First-principles data

amorphous SiO2 with 4.1 OH per nm², RuO4 adsorbed on a full inhibitor layer of butyltrihydroxysilane (bound by Si(nBu)(OH)3 + H* → SiC4H11O2* + H2O; 2.8 per nm²), 1.45 nm² cell by r2SCAN+rVV10 (remark: one patch of a glass that a learned potential made; the slab has a lower form) -> shortest adsorbate–surface O–Si distance (O of the adsorbate, Si of the surface) 3.18 angstrom, Δz of the precursor's Ru from the undisturbed layer's top heavy atom, positive above it -2.8 angstrom, q_Bader of the adsorbed molecule -0.06 e